formula, case, functional, remark, difference between the polarities in the two interfaces' mean electron barrier (polarized up minus down) [eV], energy difference between the polarities (polarized up minus down) [J/m²]
a shorted capacitor of polar (Pca21) Hf0.5Zr0.5O2 (001) between Mo(110) electrodes, "8 cation planes thick, ordered alloy, bcc Mo strained to fit the film, single domain, polarization counted from cubic fluorite, with Si in place of all the outermost cations at its top interface", RPBE on r2SCAN+rVV10 geometries, not checked against measurements; an interface reacted, -0.26, 0.34
a shorted capacitor of polar (Pca21) Hf0.5Zr0.5O2 (111) between Ru(0001) electrodes, "6 cation planes thick, ordered alloy, hcp Ru strained to fit the film, abrupt single-domain model, polarization counted from cubic fluorite, with 1/2 H added for each outermost cation at its top interface", LDA on r2SCAN+rVV10 geometries, not checked against measurements, -0.06, -0.21